Simulation summary

We ran HSE06+D3 on monoclinic La$_{5}$NO$_{2}$S$_{4}$ (C2/m) and found that its magnetic moment is 0.00 Bohr magnetons per atom.
We ran r2SCAN+rVV10 on orthorhombic AgK$_{2}$S$_{4}$Ta (Fddd) and found that its magnetic moment is 0.00 Bohr magnetons per atom.
When tetragonal AsOSmZn (P4/nmm) is calculated with DFT (r2SCAN) (remark: 4f moments left out), the magnetic moment is 0.00 Bohr magnetons per atom.
We ran r2SCAN+rVV10 on rhombohedral F$_{6}$SbTl (R$\bar{3}$m) and found that its magnetic moment is 0.00 Bohr magnetons per atom.
We ran r2SCAN+U+rVV10 on monoclinic CoO$_{6}$SbSr$_{2}$ (C2/m) and found that its magnetic moment is 0.00 Bohr magnetons per atom.
When ZnAlPSe (Pca21) is calculated with r2SCAN+rVV10, the magnetic moment is 0.00 Bohr magnetons per atom.
When CaO (F-43m) is calculated with hybrid DFT (HSE06), the magnetic moment is 0.00 Bohr magnetons per atom.
We ran DFT (r2SCAN) on rhombohedral Au$_{2}$Na$_{6}$Zn (R$\bar{3}$m) and found that its magnetic moment is 0.00 Bohr magnetons per atom.
We ran DFT (r2SCAN) on langasite-type Ca$_{3}$Ga$_{3}$O$_{14}$Si$_{2}$Ta and found that its magnetic moment is 0.00 Bohr magnetons per atom.
When cubic NTa$_{3}$Zr$_{3}$ (Fd$\bar{3}$m) is calculated with DFT (r2SCAN), the magnetic moment is 0.00 Bohr magnetons per atom.
When monoclinic Ag$_{2}$MgSr$_{2}$ (C2/c) is calculated with DFT (r2SCAN), the magnetic moment is 0.00 Bohr magnetons per atom.
We ran DFT (r2SCAN) on orthorhombic CrOS$_{2}$Sc (Pnma) and found that its magnetic moment is 0.00 Bohr magnetons per atom.